{"formula": "RuCa2SbO6", "sg": "C2/m", "xc": "GGA-PBEsol", "net magnetization [μ_B/atom]": 0.10}
{"formula": "PuI3 (plutonium iodide)", "case": "2D sheet", "xc": "PBEsol+U", "net magnetization [μ_B/atom]": 1.25}
{"formula": "Gd2MoO6 (gadolinium molybdenum oxide)", "sg": "I-42m", "case": "at 16 GPa", "xc": "M06-SX", "net magnetization [μ_B/atom]": 1.56}
{"formula": "HfVPt2S8", "sg": "P2/m", "xc": "rev-vdW-DF2", "net magnetization [μ_B/atom]": 0.09}
{"formula": "NbV4Co", "sg": "F-43m", "xc": "GGA-PBEsol", "net magnetization [μ_B/atom]": 0.25}
{"formula": "Fe-Ga-Sn compound Fe5GaSn2", "sg": "P4/mmm", "xc": "r²SCAN", "net magnetization [μ_B/atom]": 1.56}
{"formula": "Mn-Co-Ni-Pd compound Mn8Co10NiPd", "sg": "I4/mmm", "case": "at 7.5 GPa", "xc": "mBEEF", "net magnetization [μ_B/atom]": 1.84}
{"formula": "Fe6In2SnSb (iron indium tin antimonide)", "sg": "P-6m2", "case": "FM spin arrangement", "xc": "optB88-vdW", "net magnetization [μ_B/atom]": 1.36}